DFT-r2SCAN gives the (100) facet of Pt3Ni2Mn in No. 47 a surface energy of 2.15 J/m². DFT-r2SCAN predicts that the (10-11) facet of OsWNb3 in No. 166 has a surface energy of 3.16 J/m². DFT-r2SCAN predicts that the (310) facet of Y4Ge3 in No. 220 has a surface energy of 1.34 J/m². DFT-r2SCAN gives the (121) facet of LaNaSb2O7 in No. 74 a surface energy of 1.39 J/m². DFT-r2SCAN gives the (102) facet of BiYO2Cl2 in No. 25 a surface energy of 0.28 J/m². DFT-r2SCAN predicts that the (210) surface of V2CuGa4 in P4/mbm has a surface energy of 1.63 J/m². r2SCAN+rVV10 predicts that the (0001) facet of 1T-VSe2 in No. 164 has a surface energy of 0.20 J/m². DFT-r2SCAN gives the (10-12) surface of Cu3Ta7O19 in P63/m a surface energy of 1.35 J/m². DFT-r2SCAN gives the (201) facet of Ga4ZnCd2Cu4Na in No. 127 a surface energy of 0.84 J/m². DFT-r2SCAN gives the (31-1) surface of Hf3Zr3O10Se2 in Pc (remark: may be polar) a surface energy of 1.24 J/m². r2SCAN+rVV10 gives the (101) facet of Ga2CuAsTe2 in No. 119 (remark: may be polar) a surface energy of 0.68 J/m². DFT-r2SCAN gives the (31-1) facet of InPt in No. 12 a surface energy of 1.05 J/m². DFT-r2SCAN predicts that the (213) facet of ZnCuAgGeSe4 in No. 82 (remark: may be polar) has a surface energy of 0.47 J/m². DFT-r2SCAN gives the (33-1) facet of AlRu6Ti3Si2 in No. 12 a surface energy of 2.63 J/m². r2SCAN+rVV10 gives the (01-12) facet of Ta4Ag2O11 in No. 167 a surface energy of 1.36 J/m². r2SCAN+U predicts that the (01-15) facet of Al4NiBeO8 in No. 166 has a surface energy of 1.53 J/m². DFT-r2SCAN predicts that the (001) facet of Cr2Sr5O7 in No. 71 has a surface energy of 0.72 J/m². DFT-r2SCAN predicts that the (11-20) facet of WTaHf3Si3N in No. 162 has a surface energy of 2.29 J/m². r2SCAN+rVV10 predicts that the (010) facet of GeNb7S16 in No. 2 has a surface energy of 0.17 J/m². r2SCAN+rVV10 predicts that the (11-3) facet of SnLa3CsTe3 in No. 11 has a surface energy of 0.49 J/m². DFT-r2SCAN predicts that the (10-10) facet of WN in No. 194 has a surface energy of 1.07 J/m². r2SCAN+rVV10 predicts that the (110) facet of NaSn6Ge24TcTe32 in No. 8 has a surface energy of 0.35 J/m². DFT-r2SCAN predicts that the (510) facet of Al5AsP4 in No. 36 has a surface energy of 0.88 J/m². r2SCAN+rVV10 gives the (100) facet of ScTe in No. 225 a surface energy of 0.43 J/m². r2SCAN+rVV10 gives the (111) surface of LiSr4BiTe3 in P4/nmm a surface energy of 0.50 J/m². r2SCAN+rVV10 gives the (01-11) surface of HgSb2 in P-3m1 (remark: perhaps lowered by a distortion) a surface energy of 0.43 J/m². DFT-r2SCAN gives the (131) facet of AlCo2B2 in No. 65 a surface energy of 1.87 J/m². DFT-PBEsol predicts that the (021) facet of Hf3UC4 in No. 65 has a surface energy of 1.75 J/m². r2SCAN+rVV10 gives the (100) facet of VInTe2O8 in No. 14 a surface energy of 0.29 J/m². DFT-PBEsol predicts that the (101) surface of ThPt12 in I4/mmm has a surface energy of 1.58 J/m². r2SCAN+rVV10 gives the (101) facet of In5Tl4KSe10 in No. 140 a surface energy of 0.40 J/m². DFT-r2SCAN gives the (101) facet of Bi2NiTb5 in No. 62 a surface energy of 0.95 J/m².